## rhombohedral Pt3Mg2O8 (R-3m)
SevenNet-l3i5 (machine-learned potential) results
B_0: 117 GPa

## tetragonal Ba4H3FCl4 (I-42m)
PET-MAD-S 1.6 (machine-learned potential) results
B_0: 37 GPa

## trigonal BiSnCuAu (P3m1)
PET-OMAD-S (machine-learned potential) results
B_0: 80 GPa

## monoclinic ordered CdTe0.25S0.25Se0.5 (Cm)
DFT-PBE results
B_0: 43 GPa

## monoclinic Cd3SSeTe (Cm)
Stillinger-Weber (force field) results
B_0: 51 GPa

## cubic Mn (Fm-3m)
MEAM (force field) results
B_0: 136 GPa
experimental value: Mn (I-43m): bulk modulus 123.56 GPa (298 K)

## In2Ga3AlP6 (C2)
GFN1-xTB (tight binding) results
B_0: 72 GPa

## MoGeSi (I4mm)
DFT-PBEsol results
B_0: 198 GPa